## NiAl(110) slab with one Zr atom substituted at the Al site 4.2 Å below its Al/Ni-terminated surface
rev-vdW-DF2 results
Zr height above the topmost atoms of the clean surface: -4.08 angstrom
off-centre displacement of the zirconium atom: 0.08 angstrom
r(Zr–nearest Ni): 2.56 angstrom
r(Zr–nearest Al): 2.92 angstrom
net charge on zirconium (Bader partitioning): 1.31 e
maximum displacement of the host atoms: 0.16 angstrom